Computed values

| Compound | Space group | System | Theory | Remark | Result |
|---|---|---|---|---|---|
| LaNiSn2 | Cmcm | +1.6% biaxial strain in the (001) plane | r2SCAN | - | longest center-to-vertex distance in the Ni coordination polyhedron 2.622 angstrom; perpendicular strain ε⊥ along the (001) normal -1.167 % |
| C8H5NiS5 | P2_1, #4 | pressurized to 3 GPa | r2SCAN+D3(BJ) | - | longest center-to-vertex distance in the Ni coordination polyhedron 2.120 angstrom; relative volume variation -13.47 % |
| Ni3Fe | Pmmn | -3% biaxial strain in the (001) plane | PBEsol | - | longest center-to-vertex distance in the Ni coordination polyhedron 2.516 angstrom; perpendicular strain ε⊥ along the (001) normal 2.735 % |
| W2Ru5Ni | Amm2, #38 | under biaxial strain of -2% in the (001) plane | r2SCAN | - | longest center-to-vertex distance in the Ni coordination polyhedron 2.736 angstrom; perpendicular strain ε⊥ along the (001) normal 1.640 % |
| ordered NiGe0.5Si0.5 | Pmc2_1, #26 | uniaxial strain ∥ [100]: -0.8% | r2SCAN | - | longest center-to-vertex distance in the Ni coordination polyhedron 2.746 angstrom |
| Ni3B2 | Immm, #71 | uniaxial strain ∥ [001]: -1% | r2SCAN | - | longest center-to-vertex distance in the Ni coordination polyhedron 2.763 angstrom; average Poisson strain 0.289 % |
| ZnNi5 | Cmmm, #65 | uniaxial strain ∥ [100]: +1.5% | PBEsol | - | longest center-to-vertex distance in the Ni coordination polyhedron 2.508 angstrom; average Poisson strain -0.546 % |
| NiCuAl | Imma, #74 | pressurized to 6 GPa | r2SCAN | - | longest center-to-vertex distance in the Ni coordination polyhedron 2.386 angstrom; relative volume variation -3.296 % |
| Ni5Ag3 | Fmmm, #69 | - | r2SCAN | - | longest center-to-vertex distance in the Ni coordination polyhedron 2.886 angstrom |
| TaNb3Ni8Cu4 | Fmm2, #42 | - | r2SCAN | - | longest center-to-vertex distance in the Ni coordination polyhedron 2.642 angstrom |
| NiRh7Pd2 | C2, #5 | under biaxial strain of +1.6% in the (001) plane | PBEsol | - | longest center-to-vertex distance in the Ni coordination polyhedron 2.704 angstrom; perpendicular strain ε⊥ along the (001) normal -1.008 % |
| FeCoPdNi | P2/m, #10 | under biaxial strain of +0.5% in the (001) plane | PBEsol | - | longest center-to-vertex distance in the Ni coordination polyhedron 2.624 angstrom; perpendicular strain ε⊥ along the (001) normal -0.292 % |
| TiWNiAl5 | P2 | -1.5% uniaxial strain along [010] | r2SCAN | - | longest center-to-vertex distance in the Ni coordination polyhedron 2.874 angstrom; average Poisson strain 0.244 % |
| Co4FePtNi12 | P-1, #2 | uniaxial strain ∥ [100]: +1% | PBEsol | - | longest center-to-vertex distance in the Ni coordination polyhedron 2.556 angstrom; average Poisson strain -0.277 % |
| CoPt3Ni2Si3 | Imm2, #44 | uniaxial strain ∥ [001]: +1.5% | r2SCAN | - | longest center-to-vertex distance in the Ni coordination polyhedron 2.843 angstrom; average Poisson strain -0.675 % |
| CoNi5 | C2/m, #12 | under biaxial strain of +2% in the (001) plane | PBEsol | - | longest center-to-vertex distance in the Ni coordination polyhedron 2.505 angstrom; perpendicular strain ε⊥ along the (001) normal -1.147 % |
| NiAu2 | C2/m, #12 | pressurized to 4 GPa | PBEsol | - | longest center-to-vertex distance in the Ni coordination polyhedron 2.812 angstrom; relative volume variation -2.031 % |
| Li7Mg5Ni4Ag2 | Cm, #8 | under biaxial strain of +1% in the (001) plane | r2SCAN | - | longest center-to-vertex distance in the Ni coordination polyhedron 3.320 angstrom; perpendicular strain ε⊥ along the (001) normal -0.559 % |
| Zr2PtNiSi4 | Pm, #6 | under biaxial strain of +1.5% in the (100) plane | r2SCAN | - | longest center-to-vertex distance in the Ni coordination polyhedron 2.520 angstrom; perpendicular strain ε⊥ along the (100) normal -1.355 % |
| Hf2ZrNi4Si4 | Immm, #71 | uniaxial strain ∥ [001]: +1% | r2SCAN | - | longest center-to-vertex distance in the Ni coordination polyhedron 2.801 angstrom; average Poisson strain -0.218 % |
| Co2Ni3Pd3 | P2/m, #10 | uniaxial strain ∥ [010]: +2% | PBEsol | - | longest center-to-vertex distance in the Ni coordination polyhedron 2.748 angstrom; average Poisson strain -0.653 % |
| ZrNi3Ge2Si2 | Pm, #6 | strained +5.4% in shear between [010] and [100] | r2SCAN | doubtful | longest center-to-vertex distance in the Ni coordination polyhedron 2.953 angstrom |
| Zr2CoNi3Ge3 | Amm2, #38 | - | r2SCAN | - | longest center-to-vertex distance in the Ni coordination polyhedron 2.920 angstrom |
| Mn7Ni | Pmmm | +3% biaxial strain in the (001) plane | PBEsol | doubtful | longest center-to-vertex distance in the Ni coordination polyhedron 2.546 angstrom; perpendicular strain ε⊥ along the (001) normal -2.720 % |